Computed values

r²SCAN + Kubo-Greenwood on PBEsol geometries run on OsSi in Pm-3m, randomly placed Os atoms on Si sites, 6.1 per 100 lattice sites, or 12% of the Si sites, begun with parallel moments, atoms at rest, averaged over directions, two spin channels in parallel (remark: spin mixing could raise it; spin-orbit coupling, which is left out, would probably raise it; this functional tends to overestimate metals' moments; relaxed without spin) finished: residual (zero-temperature) resistivity = 168 uOhm cm, residual electrical resistivity normalized by defect concentration = 27 μΩ cm per % of sites
LDA + Kubo-Greenwood on PBEsol geometries run on cubic Cr3Si in Pm-3n, random vacancies on the Cr sublattice, 6.2 defects per 100 total sites or 8% of Cr sites, initial moments parallel, no phonons, isotropic average, spin-up and spin-down conductivities summed (remark: spin mixing could raise it; from only one cell) finished: residual (zero-temperature) resistivity = 104 uOhm cm, residual electrical resistivity normalized by defect concentration = 17 μΩ cm per % of sites